Formula & Space group & Method & net magnetic moment μ [Bohr magnetons per atom] \\
\hline
Hg7Te6I2 & Imm2 & r²SCAN & 0.00 \\
baddeleyite-type NbON & P21/c & r²SCAN & 0.00 \\
CsAgH$_2$ & P4/mmm, #123 & r²SCAN+rVV10 & 0.00 \\
Ge$_7$Sb$_2$Se$_{10}$ & Cm, #8 & r²SCAN+rVV10 & 0.00 \\